Calculated properties

Formula & Space group & Method & Result \\
\hline
GaCdAsS & No. 160 & r2SCAN & elastic stiffness C11 112 GPa; elastic stiffness C12 41.8 GPa; elastic stiffness C13 38.7 GPa; elastic stiffness C33 132 GPa; elastic stiffness C44 25.7 GPa; elastic stiffness C14 -9.5 GPa \\
Ir2YO6 & No. 162 & r2SCAN & elastic stiffness C11 268 GPa; elastic stiffness C12 173 GPa; elastic stiffness C13 130 GPa; elastic stiffness C33 167 GPa; elastic stiffness C44 79.5 GPa; elastic stiffness C15 7.1 GPa \\
TiIn2FeO6 & No. 1 & r²SCAN+U & elastic stiffness C44 49.3 GPa; elastic stiffness C55 55.2 GPa; elastic stiffness C66 71.1 GPa; elastic stiffness C14 -4.4 GPa; elastic stiffness C15 -1.9 GPa; elastic stiffness C16 3.0 GPa \\
Pt6MnW & No. 123 & r2SCAN & elastic stiffness C11 349 GPa; elastic stiffness C12 203 GPa; elastic stiffness C13 206 GPa; elastic stiffness C33 343 GPa; elastic stiffness C44 131 GPa; elastic stiffness C66 136 GPa \\
Sc6Ge2SbS3 & No. 12 & r2SCAN & elastic stiffness C46 -11.6 GPa \\
GaZnPt2Ba & No. 119 & r2SCAN & elastic stiffness C11 124 GPa; elastic stiffness C12 59.2 GPa; elastic stiffness C13 79.9 GPa; elastic stiffness C33 120 GPa; elastic stiffness C44 32.6 GPa; elastic stiffness C66 11.7 GPa \\
Pd8Fe2Te & No. 12 & r2SCAN & elastic stiffness C46 0.5 GPa \\
C2H6Br2S & No. 14 & r²SCAN+rVV10 & elastic stiffness C46 -0.7 GPa \\